Calculated properties

Crystal & Space group & Case & Functional & Result \\
\hline
In$_{3}$Tl$_{2}$LiF$_{12}$ & R$\bar{3}$m & - & r2SCAN & magnetization M 0.00 μB per atom \\
CsSeH(010) surface & Cmc2$_{1}$ & - & HSE06, as a correction to r2SCAN & E$_{vac}$ − E$_{C}$ (HSE06) 0.98 eV; HSE06 ionisation potential (IP) for the lowest-energy facet 4.74 eV \\
Zn$_{16}$O$_{19}$H$_{15}$F$_{13}$ & P1 & - & r2SCAN & average volume per atom 9.0 Å³ per atom \\
MgP$_{2}$O$_{6}$ & C2/c & - & r2SCAN+U, scaled to measurement & r2SCAN+U-derived photon energy of Mn(II) emission 2.06 eV \\
InTl$_{3}$Ca$_{2}$N & R3m & - & r2SCAN & modulus of rigidity 15 GPa; tensile modulus 41 GPa \\
Fe$_{5}$MnSi$_{4}$ & C2/m & neutral Fe vacancy (V$_{\mathrm{Fe}}$), Fe-rich & r2SCAN & E$_{form}$ 0.77 eV \\
magnesite (MgCO3) & R-3c & (10-14) surface & r2SCAN+rVV10 & semilocal IP 7.61 eV; EA (semi-local DFT) 1.80 eV \\
P$_{4}$O$_{6}$ & P2$_{1}$/m & interstitial H (H$_{\mathrm{i}}$) & the study of a defect (r2SCAN+rVV10, against HSE06's band edges) & E$_{form}$ (mid-gap Fermi level, growth conditions favoring the defect) 1.45 eV \\
NbLaO$_{4}$(001) surface & Pnma & - & r2SCAN+rVV10 & E$_{surf}$ 0.78 J/m² \\
shandite Pb$_{2}$Ni$_{3}$S$_{2}$(0001) surface & - & - & the study of adsorption in HSE06+D4 (starting from r2SCAN's structures) & E$_{ads}$(H) from HSE06+D4 -0.22 eV; HSE06-D4 adsorption energy of CO -1.17 eV; ΔΔE_ads(H − CO) with the D4-corrected HSE06 hybrid functional 0.95 eV \\
BiInS3 & Pnma & - & r2SCAN+rVV10 & average volume per atom 22.8 Å³ per atom \\
Sn$_{2}$InZr$_{2}$Y$_{3}$ & Cmcm & - & r2SCAN & incompressibility 77 GPa \\
CuIn3Se5 & P1 & neutral Cu vacancy & r2SCAN+rVV10 & M$_{tot}$(with vacancy) − M$_{tot}$(pristine) 0.00 μ_B \\
AlNaP$_{2}$ & P2$_{1}$2$_{1}$2$_{1}$ & - & HSE06 & theoretical VBM–CBM gap 1.95 eV \\
Mg$_{2}$Sc & P4/nmm & - & r2SCAN & theoretical VBM–CBM gap 0.00 eV \\
Ag$_{2}$Sr$_{2}$SeSF$_{2}$ & P4mm & - & evGW0 & theoretical VBM–CBM gap 2.74 eV \\